1. CaMgCu2Ga2 (P-3m1): r2SCAN interband contribution to ε_2 at 3 eV 13, interband contribution to ε_2 at 5 eV 6.1
2. WMoC (P21/c): r2SCAN bare intraband plasma frequency ħω_p 4.68 eV, lowest principal unscreened plasma frequency 4.08 eV, plasmonic FOM (−Re ε/Im ε) at 633 nm 0.04, solar absorptance at zero transmittance 37 %, VLT (10 nm film) 20 %, hyperbolic spectral bandwidth Δ(ħω) 0.00 eV
3. Sr2La2Mn4O11 (I4/mmm): r²SCAN+U number of electrons in occupied 5d states per La atom 1.1, occupied La 5d band center relative to the Fermi level -4.22 eV, number of electrons in occupied 4f states per La atom 0.2, occupied La 4f band center relative to the Fermi level -3.23 eV, number of electrons in occupied 3d states per Mn atom 4.9, occupied Mn 3d band center relative to the Fermi level -4.41 eV
4. CuMgPtO4 (Imma): r²SCAN+U theoretical smallest direct band-gap energy E_g,dir 1.88 eV, theoretical electronic band gap E_g with SOC included 1.83 eV
5. Ru5PtAl6 (Immm): r2SCAN real permittivity ε′ at 633 nm 0.71, ε_2 at 633 nm 5.9
6. AgRhS2 (P3m1): r²SCAN shifted to the HSE06 gap ordinary refractive index at 589 nm 5.41, n (E ∥ c, λ = 589 nm) 5.29
7. Sr3Pt4Ga4 (I-43m): r2SCAN reflectance at 450 nm 36 %, reflectance at 550 nm 45 %, reflectance at 633 nm 50 %, reflectance at 650 nm 50 %
8. TlPuCl6 (R-3): HSE06 (remark: HSE06's gap comes out well under the semilocal one, so its electrons may have settled in another state) theoretical smallest direct band-gap energy E_g,dir 0.38 eV
9. RbYbO2 (R-3m): r2SCAN abs(C_Q) for O 0.379 MHz, position of the highest-frequency peak in the oxygen NQR spectrum 0.114 MHz
10. Co4Ni2Rh3 (C2/m): r2SCAN relative change in magnetic moment per unit volumetric strain, (dM/M)/(dV/V) 0.97, bulk modulus B 206 GPa
11. TlAg2HgF8 (F222): r²SCAN shifted to the HSE06 gap theoretical absorption onset relative to the band gap 0.04 eV, direct absorption edge (α = 10 μm⁻¹) 1.62 eV, linear absorption coefficient (direct transitions, 589 nm) 0.88 per μm, ideal PCE at 0.5 μm absorber thickness (direct transitions only) 26.7 %
12. SrCa2Zn (P4mm): r2SCAN real permittivity ε′ at 633 nm -9.2, ε_2 at 633 nm 4.8
13. K3CdB5O10 (P21/c): r2SCAN hull distance 2 meV/atom, cohesive energy per atom 5.72 eV atom⁻¹, volumetric mass density 2.88 g/cc
14. Mg3Ni2Cu (Cmmm): r2SCAN modulus of elasticity in shear 34.0 GPa, elastic modulus 90.7 GPa, negative ratio of transverse to axial strain 0.33, volumetric mass density 4.95 g/cc, bulk modulus B 90.3 GPa, universal anisotropy 8.7
15. BaAlF5 (P21/c): r2SCAN conduction-band effective mass 0.55 m0
16. Ag2Te2Se3 (P-1): r²SCAN+rVV10 interband contribution to ε_2 at 3 eV 6.9, interband contribution to ε_2 at 5 eV 6.0
17. Eu2Ir2GeC (Immm): r2SCAN average partial charge on europium by Bader partitioning 1.42 e, average partial charge on iridium by Bader partitioning -0.89 e, average partial charge on germanium by Bader partitioning -0.02 e, average partial charge on carbon by Bader partitioning -1.02 e
18. Zr2Rh3In2 (R-3m): r2SCAN reflection dip wavelength λ_dip 440 nm, reflectance at the dip 41 %
19. SrIrGa2 (Cmcm): r2SCAN modulus of elasticity in shear 31.5 GPa, elastic modulus 81.6 GPa, negative ratio of transverse to axial strain 0.30, volumetric mass density 8.11 g/cc, bulk modulus B 63.8 GPa, universal anisotropy 1.2
20. CdSn2O2BrCl (Cm): r²SCAN+rVV10 m_h* normal to the bc plane 0.74 m0, hole effective mass along the c axis 2.1 m0, hole effective mass along the b axis 2.6 m0
21. Sm2EuBeO5 (P21/c): r²SCAN shifted to the HSE06 gap refractive index for 589 nm light polarised parallel to the b-axis 2.13, index of refraction at 589 nm almost perpendicular to the ab-plane 2.14, refractive index n at 3° from [100] (λ = 589 nm) 2.18
22. Sr11Ru10O33 (P-1): r2SCAN K/G 1.98, longitudinal sound velocity 6.59 km/s, transverse sound velocity 3.62 km/s, average sound velocity 4.04 km/s, Debye temperature 519 K, theoretical minimum κ_L 1.4 W/m·K
23. TaPd2Au (Pmmm): r2SCAN number of electrons in occupied 5d states per Ta atom 3.8, occupied Ta 5d band center relative to the Fermi level -2.95 eV, number of electrons in occupied 4d states per Pd atom 9.2, occupied Pd 4d band center relative to the Fermi level -3.64 eV, number of electrons in occupied 5d states per Au atom 9.6, occupied Au 5d band center relative to the Fermi level -4.95 eV
24. SrIrGa (P4/nmm): r2SCAN single-crystal elastic constant C11 137 GPa, single-crystal elastic constant C12 32.2 GPa, single-crystal elastic constant C13 23.2 GPa, single-crystal elastic constant C33 41.9 GPa, single-crystal elastic constant C44 27.1 GPa, single-crystal elastic constant C66 51.8 GPa